DFT (PBEsol) predicts that the (101̄0) Hf₂S surface [P6₃/mmc] (t_film = 5.8 Å) has a work function of 4.0 eV.

PBE+D3(BJ) gives an isolated sheet of PtPI [P3m1] (4-layer) (remark: doubtful) a work function of 4.2 eV.